non-crystalline Si$_{3}$N$_{4}$ with 4.3 surface NH$_{2}$ and 4.3 surface NH per square nanometer, reaction Mo(MeCp)(CO)2(NO) → Mo(MeCp)(CO)(NO)* + CO (Mo(MeCp)(CO)2(NO) = dicarbonyl(methylcyclopentadienyl)(nitrosyl)molybdenum) at a full inhibitor layer of acetylacetone (enol) (bound by Hacac + NH2* → C5H7O2* + NH3; 3.4 per nm²), less one molecule per cell,, 10 Pa gas pressure, 1.16 nm² cell by transition-state theory on HSE06-D3(BJ)//r²SCAN+rVV10 (remark: not checked against measurements; an unconfirmed saddle; its edge-sharing tetrahedra may be unusually reactive; one patch of a glass that a learned potential made; the slab has a lower form; with estimated vibrations) => log10 of the net rate per site in s⁻¹, ignoring competing reactions (150 °C) -23.6, log10 of the net rate per site in s⁻¹, ignoring competing reactions (250 °C) -19.4, log10 of the net rate per site in s⁻¹, ignoring competing reactions (350 °C) -16.5
a-Al$_{2}$O$_{3}$ slab with 7.2 surface OH per nm², reaction O-H* + MoO2Cl2 → O-MoO2Cl* + HCl at a full inhibitor layer of dichlorodimethylsilane (bound by SiMe2Cl2 + H* → SiC2H6Cl* + HCl; 3.6 per nm²), 10 Pa gas pressure, 1.11 nm² cell by transition-state theory on ωB97M-V//r²SCAN+rVV10 (remark: not checked against measurements; one patch of a glass that a learned potential made; the slab has a lower form; with estimated vibrations) => log10 of the net rate per site in s⁻¹, ignoring competing reactions (250 °C) -18.2, log10 of the net rate per site in s⁻¹, ignoring competing reactions (400 °C) -14.2, log10 of the net rate per site in s⁻¹, ignoring competing reactions (550 °C) -11.6
Cu (111), bare, reaction [C4H9S]* + HfCpCl3 → Cl* + [C4H9S]Hf(C5H5)Cl2 (HfCpCl3 = trichloro(cyclopentadienyl)hafnium) at a full inhibitor layer of butanethiol (bound by BuSH → C4H9S* + ½ H2; 6.1 per nm²), 10 Pa gas pressure, 1.48 nm² cell by transition-state theory on r²SCAN+rVV10 (remark: not checked against measurements; a surface atom is drawn up, over an unknown barrier; an inhibitor lifts off the surface, over an unknown barrier; from a constrained structure, not a true saddle; the final products' energy is unknown; with estimated vibrations) => log10 of the net rate per site in s⁻¹, ignoring competing reactions (150 °C) -38.5, log10 of the net rate per site in s⁻¹, ignoring competing reactions (250 °C) -31.4, log10 of the net rate per site in s⁻¹, ignoring competing reactions (350 °C) -26.5
a-SiO$_{2}$ slab with 4.1 surface OH per nm², reaction O-H* + Ru(EtCp)(NC4H4) → O-Ru(EtCp)* + pyrrole (Ru(EtCp)(NC4H4) = (ethylcyclopentadienyl)(pyrrolyl)ruthenium) at a full inhibitor layer of bis(dimethylamino)dimethylsilane (bound by SiMe2(NMe2)2 + H* → SiC4H12N* + C2H7N; 2.1 per nm²), less one molecule per cell,, 10 Pa gas pressure, 1.45 nm² cell by transition-state theory on r²SCAN+rVV10 (remark: not checked against measurements; no saddle was found; one patch of a glass that a learned potential made; the products lie above the transition state; the reference layer relaxed to a lower form; the slab has a lower form; with estimated vibrations) => log10 of the net rate per site in s⁻¹, ignoring competing reactions (150 °C) -10.0, log10 of the net rate per site in s⁻¹, ignoring competing reactions (250 °C) -7.4, log10 of the net rate per site in s⁻¹, ignoring competing reactions (350 °C) -5.6
a-HfO$_{2}$ slab with 6.7 surface OH per nm², reaction O-H* + HfI4 → O-HfI3* + HI at a full inhibitor layer of aniline (bound by aniline + OH* → C6H6N* + H2O; 4.2 per nm²), 10 Pa gas pressure, 1.19 nm² cell by transition-state theory on r²SCAN+rVV10 (remark: not checked against measurements; a higher saddle may lie on the way; one patch of a glass that a learned potential made; other bonds change too; with estimated vibrations) => log10 of the net rate per site in s⁻¹, ignoring competing reactions (150 °C) -27.1, log10 of the net rate per site in s⁻¹, ignoring competing reactions (250 °C) -22.4, log10 of the net rate per site in s⁻¹, ignoring competing reactions (350 °C) -19.1
Ru (0001), bare, reaction [CH3S]* + Hf(NMe2)4 → NMe2* + [CH3S]Hf(NMe2)3 (Hf(NMe2)4 = tetrakis(dimethylamido)hafnium) at a full inhibitor layer of methanethiol (bound by MeSH → CH3S* + ½ H2; 6.3 per nm²), less one molecule per cell,, 10 Pa gas pressure, 1.57 nm² cell by transition-state theory on r²SCAN+rVV10 (remark: not checked against measurements; no saddle was found; the products lie above the transition state; with estimated vibrations) => log10 of the net rate per site in s⁻¹, ignoring competing reactions (150 °C) -15.6, log10 of the net rate per site in s⁻¹, ignoring competing reactions (250 °C) -12.1, log10 of the net rate per site in s⁻¹, ignoring competing reactions (350 °C) -9.8
clean TiN(100) surface, reaction Mo(PhEt)2 → C16H19Mo* + H* (by C-H scission, on the surface's metal atoms; Mo(PhEt)2 = bis(ethylbenzene)molybdenum) at a full inhibitor layer of pyridine (bound by pyridine → C5H4N* + ½ H2; 4.5 per nm²), less one molecule per cell,, 10 Pa gas pressure, 1.78 nm² cell by transition-state theory on r²SCAN+rVV10 (remark: not checked against measurements; a structure isn't fully relaxed; an unconfirmed saddle; assumes that the H is carried off; other bonds change too; with estimated vibrations) => log10 of the net rate per site in s⁻¹, ignoring competing reactions (150 °C) -18.2, log10 of the net rate per site in s⁻¹, ignoring competing reactions (250 °C) -15.1, log10 of the net rate per site in s⁻¹, ignoring competing reactions (350 °C) -12.9
amorphous Ta2O5 with 4.7 OH per nm², reaction [C2H3O2]* + MoCl5 → Cl* + [C2H3O2]MoCl4* at a full inhibitor layer of acetic acid (bound by AcOH + OH* → C2H3O2* + H2O; 3.9 per nm²), 1.27 nm² cell, gas at 10 Pa by transition-state theory on optB88-vdW//r²SCAN+rVV10 (remark: not checked against measurements; from a constrained structure, not a true saddle; in the adsorbed product the ligand only bridges to the surface; one patch of a glass that a learned potential made; other bonds change too; the product can fall back, so it assumes a further step that takes 1 s; the slab has a lower form; with estimated vibrations) => log10 of the net rate per site in s⁻¹, ignoring competing reactions (250 °C) 1.1, log10 of the net rate per site in s⁻¹, ignoring competing reactions (400 °C) -1.6, log10 of the net rate per site in s⁻¹, ignoring competing reactions (550 °C) -3.7
W (110), bare, reaction Hf(NMe2)4 → C8H23HfN4* + H* (by C-H scission; Hf(NMe2)4 = tetrakis(dimethylamido)hafnium) at a full inhibitor layer of 1,2,4-triazole (bound by triazole → C2H3N3*; 2.7 per nm²), 10 Pa gas pressure, 1.48 nm² cell by transition-state theory on optB88-vdW//r²SCAN+rVV10 (remark: not checked against measurements; assumes that the H is carried off; with estimated vibrations) => log10 of the net rate per site in s⁻¹, ignoring competing reactions (150 °C) 4.1, log10 of the net rate per site in s⁻¹, ignoring competing reactions (250 °C) 4.1, log10 of the net rate per site in s⁻¹, ignoring competing reactions (350 °C) 3.7
amorphous TiO2 with 4.1 OH per nm², reaction OH* + BuPO3H2 → O2P(OH)Bu* + H2O (BuPO3H2 = butylphosphonic acid), 1.46 nm² cell, gas at 10 Pa by transition-state theory on r²SCAN+rVV10 (remark: this method missed its lab check on sticking probabilities; an upper limit; no saddle was found; one patch of a glass that a learned potential made; other bonds change too; the path is probably at a poor site; with estimated vibrations) => log10 of the net rate per site in s⁻¹, ignoring competing reactions (150 °C) 4.3, log10 of the net rate per site in s⁻¹, ignoring competing reactions (250 °C) 4.3, log10 of the net rate per site in s⁻¹, ignoring competing reactions (350 °C) 4.3, log10 of the net rate per site in s⁻¹, ignoring competing reactions (450 °C) 4.2
hydroxylated ($\bar{1}$11) surface of monoclinic ZrO$_{2}$, with 4.5 bridging OH groups per nm², reaction C6H11* + H2 → C6H12 + H* at a full inhibitor layer of 3-hexyne (bound by hexyne + H* → C6H11*; 3.0 per nm²), 10 Pa gas pressure, 1.33 nm² cell by transition-state theory on r²SCAN+rVV10 (remark: this method missed its lab check on layers' densities and losses; the adsorbed and transition states count from slightly different forms of the surface; the reference surface relaxed to a lower form; with estimated vibrations) => log10 of the net rate per site in s⁻¹, ignoring competing reactions (150 °C) -31.1, log10 of the net rate per site in s⁻¹, ignoring competing reactions (250 °C) -24.8, log10 of the net rate per site in s⁻¹, ignoring competing reactions (350 °C) -20.5, log10 of the net rate per site in s⁻¹, ignoring competing reactions (450 °C) -17.4
amorphous WO$_{3}$, OH coverage 4.1 nm⁻² (native WOx model), reaction O-H* + HfCp2Cl2 → O-Hf(C5H5)2Cl* + HCl (HfCp2Cl2 = dichlorobis(cyclopentadienyl)hafnium), 10 Pa gas pressure, 1.46 nm² cell by transition-state theory on optB88-vdW//r²SCAN+rVV10 (remark: r2SCAN+rVV10 missed its lab check on sticking probabilities; a lower path may exist; a structure isn't fully relaxed; one patch of a glass that a learned potential made) => log10 of the net rate per site in s⁻¹, ignoring competing reactions (150 °C) 4.0, log10 of the net rate per site in s⁻¹, ignoring competing reactions (250 °C) 3.2, log10 of the net rate per site in s⁻¹, ignoring competing reactions (350 °C) 2.3, log10 of the net rate per site in s⁻¹, ignoring competing reactions (450 °C) 1.7